DFT results

Within r2SCAN+rVV10, a (001)-oriented NiNb2Ge2 surface [C2/m, #12] (8.2 Å film) is found to have a surface formation energy of 2.17 J/m².

a (010)-oriented YAsSe surface [Pnma, #62] (9.6 Å film) was studied in vdW-DF, where its work function φ equals 4.61 eV.

Substitutional silicon on the antimony site in BeNaSb [P6_3/mmc, #194] (1 in 8) was studied in HSEsol (remark: doubtful), where its cell spin magnetic moment equals 0.000 Bohr magnetons and its maximum atom-resolved spin moment equals 0.000 Bohr magnetons.

Within DFT (r2SCAN), F substituting for O (site 1 of 8) in HfNb2TiO8 [Pm] (1 in 16) is found to have a unit-cell edge length a of 6.396 Å, a unit-cell parameter b of 4.046 Å, a length of lattice vector c of 8.762 Å, an average distance from the dopant site to its 3 nearest neighbors of 2.144 Å and a relative change in volume per atom of 3.334 %.

ScLuLi4K2Sb4 [C2/m, #12] was studied in MS1 (remark: doubtful), where its average electron effective mass equals 0.58 mₑ.

Ta3CaBa4O12 [Im-3m, #229] was studied in hybrid DFT (HSE06), where its bulk modulus B equals 154 GPa.

Within DFT (r2SCAN), In substituting for Au (4-fold site) in Sr2Au3Al4Sb [P-4m2] (1 in 12) is found to have an average DOS within approximately ±0.4 eV of the Fermi level of 0.377 states/eV per atom.

A neutral sulfur monovacancy in braggite Pt3PdS4 (32-atom cell, from the pure elements) was studied in DFT (r2SCAN), where its defect formation energy equals 3.81 eV.

Within hybrid DFT (HSE06), neutral antisite titanium on the niobium sublattice in GaNbTiC [P6_3mc, #186] (32-atom cell) is found to have an average DOS within approximately ±0.4 eV of the Fermi level of 0.255 states/eV per atom.

Within MS-PBEl, Mo3Ta5 [Pmm2, #25] is found to have an average DOS within approximately ±0.4 eV of the Fermi level of 0.873 states/eV per atom.

PtPdK2RbCsTe4 [P1, #1] was studied in SCAN+rVV10 (remark: doubtful: it includes the strain energy of another functional's geometry), where its ΔE_mix vs. C2 CsRbK2Pt2Te4 and C2 CsRbK2Pd2Te4 equals 2.101 meV atom⁻¹.

Al4Te4BrClI2 [P1, #1] was studied in rev-vdW-DF2, where its direction-averaged hole mass m_h (harmonic mean) equals 0.599 mₑ and its ΔE_mix vs. Cm Al2Te2ClI and Cm Al2Te2BrI equals 0.379 meV atom⁻¹.